Calculated properties

Formula; Symmetry; Case; Theory; Remark; Result
Ta2TiVC4(0 1 0) surface; No. 12; 4.6 Å film; r2SCAN meta-GGA; -; density of states within about 0.2 eV of the Fermi level 0.496 states/eV per atom
Ni2GeSi(0 0 1) surface; No. 4; 9.2 Å film; GGA-PBEsol; -; density of states within about 0.2 eV of the Fermi level 0.314 states/eV per atom
elemental ruthenium; -; film, in (0001) orientation,, about 11 Å thick, with Ir for the outermost Ru; optB88-vdW; -; density of states within about 0.2 eV of the Fermi level 1.095 states/eV per atom
C54 TiGe2; Fddd; (100) surface, 3.8 Å film; GGA-PBE; -; density of states within about 0.2 eV of the Fermi level 0.669 states/eV per atom
CoCu2(0 0 1) surface; No. 139; 11.0 Å film; DFT-LDA; -; "density of states within about 0.2 eV of the Fermi level 0.969 states/eV per atom; spin polarisation near the Fermi level -60.21 %; largest spin moment on one atom 1.450 μB"
W2MoSi6(0 0 1) surface; No. 69; 6.8 Å film; GGA-PBEsol; -; density of states within about 0.2 eV of the Fermi level 0.690 states/eV per atom
epsilon-FeSi-type nickel monosilicide(0 0 1) surface; -; 8.9 Å film; r2SCAN meta-GGA; -; density of states within about 0.2 eV of the Fermi level 0.280 states/eV per atom
TaVN; P4/nmm; (100) surface, 4.6 Å film; r2SCAN meta-GGA; -; density of states within about 0.2 eV of the Fermi level 0.781 states/eV per atom
ZrTiN(1 0 0) surface; No. 31; 4.8 Å film; GGA-PBE; -; density of states within about 0.2 eV of the Fermi level 1.019 states/eV per atom
fcc nickel(0 0 1) surface; -; 7.0 Å film; vdW-DF-cx; -; "density of states within about 0.2 eV of the Fermi level 1.883 states/eV per atom; spin polarisation near the Fermi level -82.03 %; largest spin moment on one atom 0.711 μB"
AgCuAl; No. 107; -; GGA-PBE; -; "density of states within about 0.2 eV of the Fermi level 0.233 states/eV per atom; mean Fermi velocity 10.85 10⁵ m/s; shear modulus (Hill average) 31.16 GPa; Young's modulus (Hill average) 85.45 GPa; elastic constant C11 122.6 GPa; elastic constant C12 112.9 GPa"
elemental tin(0001) surface; No. 194; 15.3 Å film, hydrogen-capped; GGA-PBE; doubtful; density of states within about 0.2 eV of the Fermi level 0.024 states/eV per atom
D022 titanium trialuminide(1 0 0) surface; -; 9.5 Å film; GGA-PBE; -; density of states within about 0.2 eV of the Fermi level 0.703 states/eV per atom
CuAu-type NiPt(1 1 0) surface; -; 7.7 Å film; GGA-PBE; -; "density of states within about 0.2 eV of the Fermi level 1.649 states/eV per atom; spin polarisation near the Fermi level -53.46 %; largest spin moment on one atom 0.823 μB"
Ti3CrCN3(0 1 0) surface; No. 8; 7.5 Å film; r2SCAN meta-GGA; -; "density of states within about 0.2 eV of the Fermi level 0.365 states/eV per atom; spin polarisation near the Fermi level 8.46 %; largest spin moment on one atom 1.982 μB"
HfSeTe; Cm; sheet, 1 layer; r2SCAN+rVV10; -; density of states within about 0.2 eV of the Fermi level 0.117 states/eV per atom
Nb2WCN2(11-20) surface; No. 156; 8.8 Å film; r2SCAN meta-GGA; -; density of states within about 0.2 eV of the Fermi level 0.492 states/eV per atom
ScCu2N2I; No. 187; -; DFT-LDA; -; density of states within about 0.2 eV of the Fermi level 0.782 states/eV per atom
cupric selenide; No. 129; nanosheet, 4 layers; PBE+D3(BJ); -; density of states within about 0.2 eV of the Fermi level 0.682 states/eV per atom
VNbC2; P4/mmm; (110) surface, 4.4 Å film; GGA-PBEsol; -; density of states within about 0.2 eV of the Fermi level 0.490 states/eV per atom
In2PSb(11-20) surface; No. 166; 8.0 Å film; PBE+D4; -; density of states within about 0.2 eV of the Fermi level 0.412 states/eV per atom
B11 TiCu(1 0 0) surface; -; 4.7 Å film; GGA-PBE; -; density of states within about 0.2 eV of the Fermi level 1.150 states/eV per atom
tungsten diarsenide(1 0 0) surface; No. 12; 12.0 Å film; r2SCAN meta-GGA; -; density of states within about 0.2 eV of the Fermi level 0.541 states/eV per atom
HfTiN2(10-10) surface; No. 164; 7.9 Å film; GGA-PBE; -; density of states within about 0.2 eV of the Fermi level 0.397 states/eV per atom